DFT results

compound, symmetry, theory, remark, enthalpy of mixing ΔH_mix from the R3m end members InGaMgO4 and InAlMgO4 [meV atom⁻¹]
In2AlGaMg2O8, Pm, DFT (LDA), doubtful: it includes the strain energy of another functional's geometry, -0.466